Simulation summary

Compound  Case  Functional  Remark  Total electron-impact ionization cross section at 10 eV [Å²]  Total electron-impact ionization cross section at 12 eV [Å²]  Total electron-impact ionization cross section at 15 eV [Å²]  Total electron-impact ionization cross section at 20 eV [Å²]  Total electron-impact ionization cross section at 30 eV [Å²]  Total electron-impact ionization cross section at 50 eV [Å²]
gaseous MoCl2(NMe2)  name: dichloro(dimethylamido)molybdenum  binary-encounter-Bethe (BEB) theory on G0W0 levels//ωB97X-D3(BJ)  not checked against measurements  0.314  1.21  3.95  8.74  15.2  20.1
gaseous La(SiH3)Cl2  name: dichloro(silyl)lanthanum  binary-encounter-Bethe (BEB) theory on G0W0 levels//ωB97X-D3(BJ)  not checked against measurements  0.434  1.25  4.62  9.17  14.4  17.9